Formula & Symmetry & Method & Remark & ΔH$_{f}$ [eV/atom] \\
\hline
C5 Ta1 Zr4 & I4/mmm & GGA-PBE & doubtful: it includes the strain energy of another functional's geometry & -0.88 \\
Hf1 O8 Ti2 Zr1 & Pmm2 & GGA-PBE & doubtful: it includes the strain energy of another functional's geometry & -3.16 \\
Ag1 Cl1 Ni1 Sb1 & R3m & LDA & - & -0.12 \\
K1 O6 Sc1 Sn2 & Amm2 & TPSS & doubtful: it includes the strain energy of another functional's geometry & -2.05 \\